| crystal | symmetry | case | theory | local magnetic moment of the topmost Mo atoms [μ_B] |
|---|---|---|---|---|
| (01$\bar{1}$) MoO$_5$S surface | P$\bar{1}$ | outermost layer S, subsurface O | r2SCAN+U | 0.49 |